Calculated properties

[PBEsol on r2SCAN geometries] Nb (space group Im-3m, no. 229), interstitial boron at a coherent (112) twin boundary, after sliding sideways from the ideal structure (remark: not checked against measurements; may be too low, as whole planes slid; may not be converged with the cell's size): segregation energy (on the lowest site in the fault, negative if bound) = -0.267 eV
[r²SCAN] diamond cubic Si (space group Fd-3m, no. 227), substitutional yttrium impurity, net spin 0 μB at charge +1 and 1 μB at charge 0 (remark: such values missed their lab check): emission width at 0 K (electron capture at charge +1) = 0.03 eV
[rev-vdW-DF2] the reaction CH2CHC* → CHCHC* + H* on Si-terminated TiSi(210) (axes b < c < a) (remark: this method missed its lab check): activation barrier from the adsorbed reactant = 0.82 eV
[rev-vdW-DF2] the reaction Al(CH3)Cl2* → Al(CH3)Cl* + Cl* on Al/Co-terminated CoAl(110) (remark: this method puts whole depositions too far uphill): reaction energy (each species adsorbed separately) = -0.42 eV
[ωB97M-V/SMD//B3LYP-D4 with no outer waters] [RuF(OH)(H2O)4]2+ in water, octahedral, triplet: Wiberg bond order from Ru to F = 0.57, Wiberg bond order from Ru to hydroxide = 0.94, lowest Wiberg bond order from Ru to water = 0.38, highest Wiberg bond order from Ru to water = 0.40
[harmonic transition-state theory on optB88-vdW//rev-vdW-DF2] cyclo[C(CHC)CCCHCHCH](ads) + O(ads) → cyclo[C(CC)CCCHCHCH](ads) + OH(ads) on Mo(321) (remark: the same calculation in rev-vdW-DF2 missed its lab check on barriers): log10 of the forward rate constant in s⁻¹ (200 °C, per site at unit coverages) = -5.0, log10 of the forward rate constant in s⁻¹ (300 °C, per site at unit coverages) = -1.8, log10 of the forward rate constant in s⁻¹ (400 °C, per site at unit coverages) = 0.4, log10 of the backward rate constant in s⁻¹ (300 °C, per site at unit coverages) = 3.0
[r2SCAN+rVV10] hydrogenated amorphous SiCN with 39 atomic percent hydrogen (simulated as Si36N22C28H54), reaction Si-C + H2 → Si-H + H-C of one molecule with one Si-C bond, at one 1.95 Å bond picked for a low transition state, with the attacked Si bonded to 2 N and 2 C, and the leaving C to 1 H and 3 Si at angles of 85°, 108° and 122° to the bond (remark: the glass is a bond-switching model): zero-point correction to the energy of the molecule beside the bond before it reacts (relative to the free gas and the empty glass) = 0.05 eV, zero-point correction to the transition-state energy (relative to the free gas and the empty glass) = 0.10 eV, zero-point correction to the reaction energy (from the free gas and the empty glass) = 0.28 eV
[r²SCAN] W2C (space group P-31m, no. 162), Si solute, rich limits set by the pure elements or spontaneous vacancies, ignoring other compounds (remark: this method missed its lab check): equilibrium activation energy of diffusion by W vacancies, from its most stable site (W-rich) = 3.17 eV, equilibrium activation energy of diffusion by W vacancies, from its most stable site (C-rich) = 3.13 eV
[HSE06 on r2SCAN geometries] an extra Ru atom in hydrogenated amorphous silicon carbonitride (SiCN:H) with 39% H, Fermi level at mid-gap (remark: not checked against measurements; the glass is a bond-switching model): most stable charge state = 0.00 e
[r2SCAN+rVV10] OH-terminated amorphous SiO2 (4.1 OH nm⁻²), band of the Hf-Cl stretch of Cl bonded to Hf (mixed with the torsion of OH bonded to Si; one mode per cell) at the reacting site before the step O-H* + O-HfCl3* → (O)2HfCl2* + HCl (earlier: HfCl4 binds at O-H and loses Cl as HCl), 1.5 nm² cell (remark: one small patch, and a learned potential made the glass): mean length of the stretching bonds = 2.305 Å, Cartesian force constant between the bond's two atoms (along the bond) = 16.1 eV/Å²
[ωB97X-D3(BJ)] gaseous AsPhCl2⁻, doublet, anion of: dichloro(phenyl)arsine: Hirshfeld charge on the As atom = 0.14 e, Hirshfeld charge on the phenyl ligand = -0.28 e, Hirshfeld charge on each Cl atom = -0.43 e, Hirshfeld spin population on the As atom = 0.78, Hirshfeld spin population on the phenyl ligand = 0.11, Hirshfeld spin population on each Cl atom = 0.05
[a collision-limit estimate on ωB97M-V//PBE0-D3(BJ) with Lindemann falloff] the gas-phase reaction WOBr2 → WOBr + Br (remark: not checked against measurements; a ground state's spin is unsure): log10 of an upper bound on the rate constant in s⁻¹ (300 °C, in 100 Pa of N2) = -21.2
[harmonic transition-state theory on r2SCAN+rVV10//rev-vdW-DF2] the reaction cyclo[CH(SiI2)CHCHCHCH]* → cyclo[CH(SiI)CHCHCHCH]* + I* on Si-terminated NbSi2(10-12) (remark: the same calculation in rev-vdW-DF2 missed its lab check on barriers; a bond is so stretched that an adsorbate may be little more than its pieces): log10 of the forward rate constant in s⁻¹ (200 °C) = 10.2, log10 of the forward rate constant in s⁻¹ (300 °C) = 10.5, log10 of the forward rate constant in s⁻¹ (400 °C) = 10.8
[rev-vdW-DF2] CN/Pt(111), 1.29 nm² cell: work function (0.8 per nm²) = 6.16 eV, mean Bader charge per adsorbate (0.8 per nm²) = -0.43 e, work function (3.1 per nm²) = 6.77 eV, mean Bader charge per adsorbate (3.1 per nm²) = -0.39 e, work function (4.7 per nm²) = 7.54 eV, mean Bader charge per adsorbate (4.7 per nm²) = -0.33 e
[harmonic transition-state theory on r2SCAN+rVV10//rev-vdW-DF2] reaction step from Zn(C2H5)* and IrF6* to Zn(C2H5)F* and IrF5* on the Ir(111) facet (remark: the same calculation in rev-vdW-DF2 missed its lab check on barriers): log10 of the backward rate constant in s⁻¹ (300 °C, per site at unit coverages) = -2.3
[r²SCAN] N_i in a supercell of a-SiO2 between TaN(001) electrode slabs with an added 4.0 O per nm², 2.0 Å from the electrode's outer plane at interface 1, 8.0×10¹³ per cm² (remark: one site in one model; includes a wider rearrangement of the stack; not checked against measurements): formation energy at the electrode's Fermi level (against N2 molecules) = -0.51 eV
[r²SCAN] H interstitial in amorphous In-Ga-Zn-O (In:Ga:Zn = 3:1:2), 168-atom sample no. 1 (remark: a learned potential made the glass; the activation energy is too high, to judge by measurements): long-range migration barrier from the deepest site (charge +1) = 1.12 eV
[ωB97M-V//ωB97X-D3(BJ)] the gas-phase dissociative electron attachment e⁻ + GeCl3(Me-amd) → GeCl2(Me-amd) + Cl⁻, Me-amd: N,N'-dimethylacetamidinato (remark: not checked against measurements): thermochemical threshold energy at 0 K = 0.17 eV
[HSE06 ΔSCF on r2SCAN geometries] amorphous oxide of Ga and Zn in the atomic ratio 1:5, O atom (of a hydroxyl; neighbours Zn at 2.01 Å (which has 4 O), Zn at 2.09 Å (4 O), Zn at 2.18 Å (4 O); H at 0.969 Å; 0.97 Å from the defect) at interstitial H (charge +1; as a hydroxyl; nearest metals Zn at 2.6 Å, Zn at 2.7 Å, Zn at 2.8 Å, Zn at 3.0 Å and Zn at 3.0 Å) (remark: a learned potential made the glass; includes a lasting rearrangement of the glass; without the cell's charged background, about 0.2 eV higher per unit of positive charge): core-level O 1s binding-energy shift (relative to its element's mean in the defect-free film) = 1.65 eV
[transition-state theory on rev-vdW-DF2//r2SCAN+rVV10] clean GaAs(001)-β2(2×4), reaction PH2C(CH3)3(g) → PHC(CH3)3* + H* (dissociative adsorption; PHC(CH3)3 goes to the Ga atom and H to the As atom) at a threefold atom at the trench's edge and the dimer atom that it bears (bare Ga and bare As), 2.55 nm² cell (remark: r2SCAN+rVV10 missed its lab check on barriers): log10 of the rate constant of crossing the barrier in s⁻¹ (from the adsorbed state, 400 °C) = 4.1, log10 of the rate constant of crossing the barrier in s⁻¹ (from the adsorbed state, 550 °C) = 5.8, log10 of the rate constant of crossing the barrier in s⁻¹ (from the adsorbed state, 700 °C) = 6.9
[HSE06 ΔSCF on r2SCAN geometries] amorphous In-Ga-Zn oxide (In:Ga:Zn = 1:1:2), Zn atom (neighbours O at 1.93, 1.93 and 2.06 Å; H at 1.71 Å; nearest metal Zn at 2.97 Å; 1.71 Å from the defect) at interstitial H (charge -1; as H on metal; nearest metals Zn at 1.7 Å, In at 1.9 Å, Zn at 3.2 Å, Ga at 3.3 Å and Ga at 3.3 Å) (remark: not checked against measurements; a learned potential made the glass; usually not the lowest form at this charge; without the cell's charged background, about 0.2 eV higher per unit of positive charge): core-level Zn 2p binding-energy shift (relative to its element's mean in the defect-free film) = -0.09 eV
[r2SCAN on r2SCAN+rVV10 geometries] glassy HfSiO4, one triplet O2 molecule, at one cell's lowest site, centred 2.65 Å from the nearest atom of the undisturbed glass, closest contact O to O 2.74 Å (remark: not checked against measurements; a learned potential made the glass; the search can miss sites where the gas takes an electron or reacts): solution energy (from the free gas, negative if bound) = 0.11 eV
[RPBE] InP (space group F-43m, no. 216), in tension along [211], other stresses relaxed: true tensile stress (at 15% tensile strain) = 9.30 GPa, true tensile stress (at 17.5% tensile strain) = 9.59 GPa, true tensile stress (at 18.8% tensile strain) = 9.50 GPa, true tensile stress (at 20% tensile strain) = 9.19 GPa
[RPBE] Sb-doped Cu(100) with 0.25 ML Sb substituted in the surface layer (remark: the added element's arrangement is assumed): work function = 4.25 eV